Simulation summary

Crystal  Symmetry  Functional  Result
Ag$_{3}$Ga$_{2}$P$_{3}$  P$\bar{4}$m2  r2SCAN+rVV10  theoretical density 6.25 g/cm3; energy above the convex hull of competing phases 239 meV per atom; atomisation energy per atom 3.30 eV per atom; DOS(E$_{F}$) 0.27 per eV per atom
CuGaMoO$_{5}$  Pca2$_{1}$  r2SCAN  theoretical density 5.01 g/cm3; atomisation energy per atom 5.05 eV per atom
TiSi$_{7}$C$_{8}$  P3m1  HSE06  theoretical density 3.33 g/cm3; energy above the convex hull of competing phases 151 meV per atom
InZr2SiN5  P4/ncc  r2SCAN  theoretical density 6.23 g/cm3; energy above the convex hull of competing phases 175 meV per atom; atomisation energy per atom 5.83 eV per atom